{"compound": "reaction ReCl5(g) + SiH3N(CH3)2(g) → Re(N(CH3)2)Cl4(g) + SiH3Cl(g) (ligand exchange)", "method": "ωB97X-D3(BJ)", "length of the first reactant's rhenium–chlorine bond undergoing reaction [Å]": 2.29, "Re–Cl Mayer bond order in the first reactant (reacting bond)": 1.04, "Hirshfeld partial charge on the Re atom of the first reactant [e]": 0.46, "length of the reacting Si–N bond in the second reactant [Å]": 1.72, "Mayer bond order of the second reactant's reacting silicon–nitrogen bond": 1.11, "charge on the silicon centre in the second reactant by Hirshfeld partitioning [e]": 0.34}
{"compound": "the reactant complex of the gas-phase protolysis ReCl5 + (CH3)2NNH2 → Re(CH3N(CH3)NH)Cl4 + HCl", "system": "triplet", "method": "ωB97X-D3(BJ)", "distance between the Re and Cl atoms whose bond is broken in the reaction [Å]": 2.33, "MBO of the Re–Cl bond that breaks in the reaction": 0.95, "distance between the H and N atoms whose bond is broken in the reaction [Å]": 1.02, "MBO of the H–N bond that breaks in the reaction": 0.91, "Re–N distance (bond formed in the reaction) [Å]": 2.11, "Mayer bond order of the Re–N bond formed in the reaction": 1.15}
{"compound": "gas-phase insertion reaction of SiH2 with ReCl5 giving Re(SiH2Cl)Cl4", "method": "ωB97X-D3(BJ)", "remark": "the bond is only partly broken in the product", "internuclear distance R(Re-Cl) of the ruptured bond in the reaction product [Å]": 2.69, "Re-Cl Mayer BO (cleaved bond, product)": 0.32, "Re–Si internuclear separation for the product's new bond [Å]": 2.43, "Mayer bond order (MBO) of the newly formed Re–Si bond in the product": 0.89, "Si–Cl internuclear separation for the product's new bond [Å]": 2.08, "Mayer bond order (MBO) of the newly formed Si–Cl bond in the product": 1.01}